Computed values

Compound & Space group & Case & Functional & Remark & Result \\
\hline
IrO(CH2CHCHCH2) adsorbed on Ir(111) & - & - & optB88-vdW//rev-vdW-DF2 & the same calculation in rev-vdW-DF2 missed its lab check & formation energy ΔE$_f$ with respect to solid iridium and gaseous CH$_4$, H$_2$O and H$_2$ 4.09 eV \\
F adsorbed on clean Ru(0001), coverage 7.9 nm⁻² & - & 0.76 nm² surface cell & r2SCAN+rVV10 & this method missed its lab check on level shifts & work function (WF) 6.83 eV; Δφ vs. the unmodified surface 1.75 eV \\
zinc-blende boron phosphide & - & S dopant on a P site (S$_\text{P}$), q = +1, no scattering by free electrons or holes & PBEsol (partly with r2SCAN force constants) + T-matrix and Boltzmann transport & the same calculation in r2SCAN missed its lab check on dopants that give free carriers & lattice thermal conductivity (LTC) with 1 × 10^17 defects/cm^3 at T = 300 K 496 W m⁻¹ K⁻¹; lattice thermal conductivity κ$_L$ (300 K, 1e18 defects/cm³) 495 W m⁻¹ K⁻¹; lattice thermal conductivity κ$_l$ (300 K, 1e19 defects/cm³) 493 W m⁻¹ K⁻¹; lattice heat conductivity for 1 × 10²⁰ defects per cubic centimetre at 300 K 476 W m⁻¹ K⁻¹; phonon thermal conductivity at 300 K and a defect density of 1 × 10²¹ cm⁻³ 372 W m⁻¹ K⁻¹ \\
fluorosilicate glass (SiOF) with 7 atomic percent fluorine (model composition Si$_{36}$F$_8$O$_{68}$) & - & reaction Si-F + H2O → Si-OH + HF of one molecule with one Si-F bond, averaged over 3 representative bonds & r2SCAN+rVV10 & this method missed its lab check on reaction energies; the glass is a bond-switching model & overall reaction energy from the separated molecule and glass to the reacted glass and gaseous by-product (negative if exothermic) 0.31 eV \\
gas-phase reaction ReCp(CO)2(NMe3) → ReCp(CO)2 + NMe3 & - & - & CCSD(T)//PBE0-D3(BJ) & not checked against measurements & reaction enthalpy for bond cleavage at 298 K 186.4 kJ/mol \\
clean (110) surface of tungsten & - & reaction Hf(NMe2)4 → C8H23HfN4* + H* (by C-H scission; Hf(NMe2)4 = tetrakis(dimethylamido)hafnium), A = 1.13 nm², P = 10 Pa & transition-state theory on r2SCAN+rVV10 & this method missed its lab check on sticking probabilities & k$_B$ T² d ln k/dT for the reaction from the adsorbed state at 250 °C 0.29 eV; log10 of the attempt frequency for reaction from the adsorbed state in s⁻¹ at 250 °C 13.2; decadic logarithm of the rate coefficient in s⁻¹ for reaction out of the adsorbed state at 250 °C 10.5; log10 of the backward rate constant (s⁻¹) at 250 °C 0.5; log10 of the probability of reaction per gas-surface collision at 250 °C 0.0 \\
monoclinic hafnium oxide & P2$_1$/c, monoclinic & N dopant on an O site (N$_\text{O}$), 3-fold Hf-coordinated O site, mean distance 2.08 Å, total magnetic moment 0 μB for q = +5 and 1 μB for q = +4 & HSE06 & it has rearranged away from the named sites; an unsure charge correction; the host also self-traps holes; such energies were too low in their lab check & vertical valence-band-to-defect transition energy, initial charge +5 1.99 eV \\
scandium trialuminide & Pm$\bar{3}$m, cubic & isolated 0.47 nm thick (111) slab, 2 monolayers, 300 K, transport along [10$\bar{1}$] & RPBE on rescaled r2SCAN geometries & not checked against measurements & ballistic-limit G/W (chemical potential shift Δμ = -0.2 eV) 5.70 G₀/nm; ballistic-limit G/W (chemical potential shift Δμ = -0.1 eV) 5.63 G₀/nm; ballistic-limit G/W (chemical potential shift Δμ = +0.1 eV) 4.97 G₀/nm; ballistic-limit G/W (chemical potential shift Δμ = +0.2 eV) 4.65 G₀/nm \\
a-SiO$_2$ with an OH site density of 4.1 sites/nm² & - & reaction O-H* + Hf(NMe2)4 → O-Hf(NMe2)3* + HNMe2 (Hf(NMe2)4 = tetrakis(dimethylamido)hafnium) at a full inhibitor layer of butyl(dimethylamino)dimethylsilane (bound by SiMe2(nBu)(NMe2) + H* → SiC6H15* + C2H7N; 2.1 per nm²), A = 1.45 nm², P = 10 Pa & transition-state theory on rev-vdW-DF2//r2SCAN+rVV10 & not checked against measurements; from a constrained structure, not a true saddle; one patch of a glass that a learned potential made; the slab has a lower form; the true top may be higher; with estimated vibrations & lg(r$_{net}$ / s⁻¹) per site, competing pathways excluded, T = 150 °C -12.1; lg(r$_{net}$ / s⁻¹) per site, competing pathways excluded, T = 250 °C -10.8; lg(r$_{net}$ / s⁻¹) per site, competing pathways excluded, T = 350 °C -9.9 \\
W on Ga's site with added H near the interface of amorphous SiO$_2$ on amorphous InGaZnO$_4$ (model 2) & - & in the amorphous InGaZnO$_4$, 4.0 Å away from interface 1 & r²SCAN & one site in one model; includes a wider rearrangement of the stack; an unsure charge correction; not checked against measurements & H binding energy relative to interstitial H 5.0 Å into a-InGaZnO$_4$, positive if bound, E$_F$ at the VBM of a-InGaZnO$_4$ -0.43 eV; binding energy (positive if bound) relative to interstitial H 5.0 Å into the amorphous InGaZnO$_4$, Fermi level at mid-gap of amorphous InGaZnO$_4$ -0.43 eV; binding energy of H relative to interstitial H at 5.0 Å into the amorphous InGaZnO$_4$, positive for bound, E$_F$ at the a-InGaZnO$_4$ CBM -0.43 eV \\
Be and Zr co-doped wurtzite AlN (16.7% and 16.7% of cation sites, respectively) & - & zero pressure, one Al$_{32}$Be$_8$Zr$_8$N$_{48}$ SQS & PBEsol & - & v$_L$ along c at constant D 8.69 km s⁻¹ \\
gas-phase reaction Rh(Me-amd)(C2H4)2 → Rh(C2H4)2 + Me-amd & - & Me-amd: N,N'-dimethylacetamidinato & CCSD(T)//PBE0-D3(BJ) & not checked against measurements; the program warned about an electronic state & reaction enthalpy for bond cleavage at 298 K 361.5 kJ/mol \\
Laves phase Bi$_2$K & - & geometry optimized at the r²SCAN level & HSE06 + Boltzmann transport with a constant mean free path & the same calculation in r2SCAN missed its lab check; without dispersion, so weakly bound layers or chains may lie too far apart & initial slope dρ_H/dB of the ordinary Hall resistivity at 295 K (negative if electron-like) -0.641 ×10⁻¹⁰ m³/C \\
CF$_2$ adsorbed on fluorinated anatase TiO$_2$(101), with 5.2 terminal F and 5.2 bridging F per nm² & - & molecular adsorption, coverage 0.86 nm⁻² & rev-vdW-DF2//r2SCAN+rVV10 & not checked against measurements; at best metastable, as a reacted form is lower in r2SCAN+rVV10 & adsorption energy (negative if bound) -0.14 eV \\
amorphous Al$_2$O$_3$ surface with F at an areal density of 7.2 atoms/nm² & - & surface Al atom (bonded to 2 F and O, and to 2 F of the adsorbate; level with the adsorbate-free surface's top heavy atom) beside reacted MoF6 (turned into F6MoO (with O from the slab, on Al)), adsorbed at an areal density of 0.90/nm² & r2SCAN ΔSCF on r2SCAN+rVV10 geometries & its lab check passed, but had no case like this; one small patch, and a learned potential made the glass; the surface is metastable, as it has a lower form; other products may be lower & ΔE$_B$(Al 2p3/2) relative to the substrate line 0.61 eV; ΔBE_initial(Al 2p3/2) vs. substrate peak -0.09 eV; final-state relaxation term in BE(Al 2p3/2) − BE(substrate Al 2p3/2) 0.70 eV \\
polar orthorhombic Hf$_{0.5}$Zr$_{0.5}$O$_2$ containing Ge on 6.25% of cation sites and uncompensated V_O on 3.12% of O sites & - & zero pressure, one Hf$_{15}$Zr$_{15}$Ge$_2$O$_{62}$ SQS & r2SCAN+rVV10 & - & effective coordination number of oxygen 3.3; mean O bond length 2.124 Å \\